Rb₂GeS₃ (space group No. 12) by r²SCAN → incompressibility 18 GPa